First-principles data

When grain-boundary diffusion of Si along the (10-13)[1-210] symmetric tilt boundary of hcp Ru is calculated with r2SCAN (remark: this method missed its lab check), the energy of substitutional Si above the most favourable Si configuration there is 0.00 eV, the energy of the Si–vacancy pair on the Ru lattice sites above the Si ground-state configuration there is 1.80 eV and the excess energy of interstitial or interstitialcy Si over the most favorable Si state there is 1.40 eV.
When Si diffusion along the Σ7 (321)[-111] symmetric tilt grain boundary in bcc W is calculated with r2SCAN (remark: this method missed its lab check), the energy of substitutional Si above the most favourable Si configuration there is 0.00 eV, the energy of the Si–vacancy pair on the W lattice sites above the Si ground-state configuration there is 1.72 eV and the excess energy of interstitial or interstitialcy Si over the most favorable Si state there is 0.39 eV.